Computed values

When TiLi₂F₆ (P3̄1m) is calculated with DFT-r2SCAN, the calculated direct band gap is 5.279 eV.